Relaxed structures from a DFT study of B on Si's site next to a vacancy of Si in SiGe (F-43m); an ordered alloy

They can include metastable forms, forms that only their symmetry keeps from distorting, and reference structures, such as a clean host or a free molecule. Many lattices were held, and may come from another functional. Learned potentials proposed many of the starting structures, and made any amorphous part.

A supercell with the defect (1 B, 32 Ge and 30 Si atoms, net moment 1 μB), relaxed in r2SCAN:
63
Lattice="-0.0001 0 -11.0936 11.0935 0 0.0001 0 -11.0935 0" pbc="T T T"
Ge 8.32 -2.779 -11.092
Si 1.372 -9.733 -9.753
Si 1.396 -4.135 -9.763
Si 4.137 -1.394 -9.762
Si 9.733 -1.372 -9.752
Si 6.934 -9.705 -9.711
Si 4.16 -6.924 -9.718
Si 9.706 -6.934 -9.711
Si 6.925 -4.16 -9.718
Ge 2.751 -11.084 -8.328
Ge 0 -8.33 -8.336
Ge 5.549 -8.32 -8.322
Ge 8.32 -5.55 -8.322
Ge 2.779 -5.523 -8.342
Ge 5.524 -2.778 -8.341
Ge 11.083 -2.752 -8.328
Ge 8.33 0 -8.336
Si 4.168 -9.704 -6.926
Si 9.708 -9.708 -6.933
Si 1.388 -6.921 -6.936
Si 6.937 -6.937 -6.939
Si 4.153 -4.152 -6.93
Si 9.704 -4.167 -6.925
Si 1.382 -1.382 -6.931
Si 6.922 -1.387 -6.935
Ge 5.552 -5.551 -5.559
Ge 11.086 -11.087 -5.536
Ge 2.759 -8.322 -5.526
Ge 8.321 -8.321 -5.546
Ge 0.015 -5.525 -5.52
Ge 2.767 -2.766 -5.543
Ge 8.322 -2.76 -5.525
Ge 5.524 -0.016 -5.519
Si 6.923 -9.711 -4.157
Si 9.711 -6.923 -4.157
Si 1.404 -9.739 -4.119
Si 4.169 -6.9 -4.134
Si 6.898 -4.167 -4.132
Si 1.391 -4.101 -4.101
Si 4.102 -1.392 -4.1
Si 9.738 -1.404 -4.118
Ge 0.017 -8.307 -2.786
Ge 5.528 -8.335 -2.77
Ge 8.335 -5.528 -2.77
Ge 8.305 -0.019 -2.785
Ge 2.839 -5.444 -2.744
Ge 5.439 -2.842 -2.739
Ge 0.123 -2.634 -2.638
Ge 2.634 -0.123 -2.638
Si 4.11 -9.739 -1.403
Si 9.74 -9.741 -1.37
Si 1.435 -6.88 -1.372
Si 6.943 -6.942 -1.397
Si 9.74 -4.11 -1.403
Si 6.88 -1.435 -1.371
B 1.348 -1.347 -1.428
Ge 2.47 -2.468 -0.072
Ge 0.119 -0.119 -0.12
Ge 5.538 -11.079 -0.011
Ge 2.779 -8.319 0.001
Ge 8.341 -8.34 -0.003
Ge 5.571 -5.571 -0.004
Ge 11.08 -5.538 -0.011

A supercell with the defect (1 B, 32 Ge and 30 Si atoms, net moment 1 μB), relaxed in PBEsol:
63
Lattice="-0.0001 0 -11.0936 11.0935 0 0.0001 0 -11.0935 0" pbc="T T T"
Ge 8.34 -8.34 -11.091
Si 1.372 -9.741 -9.75
Si 4.159 -6.892 -9.759
Si 6.891 -4.158 -9.759
Si 1.39 -4.126 -9.761
Si 4.126 -1.389 -9.761
Si 9.741 -1.372 -9.75
Si 6.928 -9.705 -9.713
Si 9.706 -6.928 -9.713
Ge 2.777 -5.518 -8.35
Ge 5.518 -2.777 -8.35
Ge 2.76 -11.081 -8.322
Ge 0.003 -8.331 -8.337
Ge 5.548 -8.304 -8.336
Ge 8.304 -5.547 -8.335
Ge 11.082 -2.76 -8.323
Ge 8.331 -0.003 -8.337
Si 4.159 -9.7 -6.92
Si 9.706 -9.706 -6.937
Si 1.394 -6.921 -6.939
Si 6.929 -6.929 -6.937
Si 4.154 -4.154 -6.932
Si 9.701 -4.159 -6.92
Si 1.384 -1.383 -6.93
Si 6.921 -1.394 -6.939
Ge 11.088 -11.087 -5.537
Ge 2.763 -8.316 -5.518
Ge 8.321 -8.32 -5.549
Ge 0.029 -5.529 -5.511
Ge 5.545 -5.545 -5.547
Ge 2.77 -2.77 -5.535
Ge 8.317 -2.762 -5.518
Ge 5.53 -0.028 -5.512
Si 6.928 -9.715 -4.161
Si 9.715 -6.927 -4.16
Si 1.403 -9.741 -4.119
Si 4.159 -6.896 -4.124
Si 6.897 -4.159 -4.124
Si 1.413 -4.099 -4.07
Si 4.099 -1.411 -4.071
Si 9.741 -1.402 -4.119
Ge 0.014 -8.312 -2.781
Ge 5.53 -8.34 -2.778
Ge 8.341 -5.53 -2.777
Ge 8.313 -0.013 -2.781
Ge 2.886 -5.441 -2.671
Ge 5.442 -2.883 -2.674
Ge 0.132 -2.623 -2.631
Ge 2.623 -0.131 -2.631
Si 4.109 -9.741 -1.407
Si 9.748 -9.747 -1.377
Si 1.424 -6.893 -1.381
Si 6.933 -6.933 -1.404
Si 9.742 -4.109 -1.406
B 1.363 -1.363 -1.43
Si 6.894 -1.423 -1.381
Ge 5.487 -5.487 -0.134
Ge 2.493 -2.493 -0.075
Ge 0.141 -0.141 -0.125
Ge 5.536 -11.083 -0.013
Ge 2.772 -8.323 0
Ge 11.084 -5.535 -0.013
Ge 8.323 -2.772 0

A supercell with the defect (1 B, 32 Ge and 30 Si atoms, net moment 1 μB), relaxed in RPBE:
63
Lattice="-0.0001 0 -11.0936 11.0935 0 0.0001 0 -11.0935 0" pbc="T T T"
Ge 8.335 -8.335 -11.092
Si 4.161 -6.884 -9.768
Si 6.884 -4.161 -9.769
Si 1.394 -4.128 -9.762
Si 4.128 -1.395 -9.763
Si 9.741 -1.372 -9.751
Si 1.372 -9.74 -9.75
Si 6.928 -9.706 -9.713
Si 9.706 -6.928 -9.713
Ge 2.779 -5.52 -8.351
Ge 5.52 -2.779 -8.352
Ge 2.762 -11.083 -8.324
Ge 0.004 -8.331 -8.336
Ge 5.547 -8.301 -8.339
Ge 8.301 -5.546 -8.34
Ge 11.083 -2.761 -8.323
Ge 8.331 -0.004 -8.337
Si 4.159 -9.698 -6.918
Si 9.706 -9.706 -6.937
Si 1.395 -6.921 -6.939
Si 6.929 -6.929 -6.937
Si 4.155 -4.155 -6.933
Si 9.699 -4.159 -6.918
Si 1.384 -1.384 -6.93
Si 6.921 -1.395 -6.94
Ge 11.088 -11.087 -5.537
Ge 2.764 -8.311 -5.512
Ge 8.321 -8.321 -5.549
Ge 0.034 -5.528 -5.509
Ge 5.545 -5.545 -5.546
Ge 2.772 -2.771 -5.534
Ge 8.311 -2.764 -5.513
Ge 5.53 -0.032 -5.51
Si 6.928 -9.715 -4.161
Si 9.716 -6.927 -4.161
Si 1.404 -9.74 -4.12
Si 4.158 -6.887 -4.115
Si 6.888 -4.158 -4.116
Si 1.421 -4.103 -4.065
Si 4.103 -1.418 -4.067
Si 9.74 -1.404 -4.12
Ge 0.018 -8.308 -2.779
Ge 5.531 -8.339 -2.778
Ge 8.339 -5.53 -2.778
Ge 8.31 -0.017 -2.78
Ge 2.917 -5.409 -2.639
Ge 5.413 -2.911 -2.644
Ge 0.131 -2.626 -2.635
Ge 2.626 -0.13 -2.635
Si 4.111 -9.741 -1.408
Si 9.747 -9.745 -1.377
Si 1.433 -6.885 -1.382
Si 6.926 -6.926 -1.403
Si 9.741 -4.111 -1.408
B 1.367 -1.367 -1.434
Si 6.887 -1.43 -1.382
Ge 5.456 -5.457 -0.168
Ge 2.516 -2.518 -0.096
Ge 0.142 -0.141 -0.124
Ge 5.536 -11.084 -0.013
Ge 2.774 -8.322 -0.001
Ge 11.084 -5.536 -0.013
Ge 8.322 -2.773 -0.001
